| Compound | System | Method | Remark | C 1s XPS peak position in binding energy (EF = 0, calibrated to one measured peak) [eV] | ΔBE of C 1s (reference: mean line inside the electrode, defect absent) [eV] |
|---|---|---|---|---|---|
| Ti3AlC(001)/monoclinic HfO2(001)/Ti3AlC(001) | C atom (bonded to 6 Ti at 2.02 to 2.10 Å; 2.9 Å from the defect's centre; 2.0 Å into the electrode from the electrode's other outer plane) at interstitial H (4.1 Å into the electrode from the electrode's outer plane) in a stack | LAK ΔSCF on r2SCAN geometries | atoms' shifts narrowly missed their lab check; one small model of the interface; the stack's own moments are left out | 282.05 | 0.04 |